B2GP-PLYP-D3(BJ)//ωB97X-D3(BJ) predicts that gaseous HfBr3⁻ (singlet, anion of: hafnium tribromide) has an electronic energy of the triplet state with respect to the singlet state of 0.44 eV.
ωB97M-V//ωB97X-D3(BJ) predicts that gaseous IrI3 (name: iridium triiodide) (remark: a ground state's spin is unsure) has an electronic energy of the triplet state with respect to the singlet state of 0.01 eV and a quintet-state electronic energy relative to the singlet state of 0.22 eV.
B2GP-PLYP-D3(BJ)//ωB97X-D3(BJ) predicts that gaseous NbF4⁻ (singlet, anion of: niobium tetrafluoride) has an electronic energy of the triplet state with respect to the singlet state of 0.37 eV.
r²SCAN-D4//ωB97X-D3(BJ) predicts that gaseous HfHCl (name: chlorohydridohafnium) has an electronic energy of the triplet state with respect to the singlet state of 0.14 eV.
B2GP-PLYP-D3(BJ)//ωB97X-D3(BJ) predicts that gaseous Ir(dmae)2⁺ (singlet, cation of: bis(2-dimethylaminoethoxo)iridium) has an electronic energy of the triplet state with respect to the singlet state of 0.60 eV.
ωB97M-V//ωB97X-D3(BJ) gives gaseous RuHF3 (name: trifluorohydridoruthenium) (remark: a ground state's spin is unsure) an electronic energy of the triplet state with respect to the singlet state of 0.11 eV.
r²SCAN-D4//ωB97X-D3(BJ) gives gaseous W(NtBu)2 (name: bis(tert-butylimido)tungsten) an electronic energy of the triplet state with respect to the singlet state of 0.25 eV.
ωB97M-V//ωB97X-D3(BJ) gives gaseous Mo(CO)2(NH3) (name: amminedicarbonylmolybdenum) (remark: a ground state's spin is unsure) an electronic energy of the triplet state with respect to the singlet state of 0.03 eV.
PBE0-D3(BJ)//ωB97X-D3(BJ) predicts that gaseous Ta(NtBu)H (name: (tert-butylimido)hydridotantalum) (remark: a ground state's spin is unsure; lacks the spin-orbit correction) has an electronic energy of the triplet state with respect to the singlet state of -0.04 eV.
PBE0-D3(BJ)//ωB97X-D3(BJ) gives gaseous IrOF (name: fluorooxoiridium) an electronic energy of the triplet state with respect to the singlet state of 0.53 eV.
B2GP-PLYP-D3(BJ)//ωB97X-D3(BJ) predicts that gaseous PtF⁻ (singlet, anion of: platinum monofluoride) has an electronic energy of the triplet state with respect to the singlet state of 0.40 eV.
B2GP-PLYP-D3(BJ)//ωB97X-D3(BJ) gives gaseous Hf(MeCp)Me(OMe)⁻ (singlet, anion of: methoxo(methyl)(methylcyclopentadienyl)hafnium) (remark: more diffuse functions might bind the anion more) an electronic energy of the triplet state with respect to the singlet state of 0.55 eV.
r²SCAN-D4//ωB97X-D3(BJ) gives gaseous AlMe2(AsH3)⁻ (singlet, anion of: (arsine)dimethylaluminium) an electronic energy of the triplet state with respect to the singlet state of 0.21 eV.
r²SCAN-D4//ωB97X-D3(BJ) predicts that gaseous HfMe2 (name: dimethylhafnium) (remark: the spin-orbit correction may lower a closed shell slightly too much) has an electronic energy of the triplet state with respect to the singlet state of 0.26 eV.
B2GP-PLYP-D3(BJ)//ωB97X-D3(BJ) predicts that gaseous RhClBr2 (name: dibromochlororhodium) (remark: a ground state's spin is unsure) has an electronic energy of the triplet state with respect to the singlet state of 0.23 eV and a quintet-state electronic energy relative to the singlet state of 0.43 eV.
B2GP-PLYP-D3(BJ)//ωB97X-D3(BJ) gives gaseous Rh(OAc)2⁻ (singlet, anion of: bis(acetato)rhodium) an electronic energy of the triplet state with respect to the singlet state of 0.29 eV.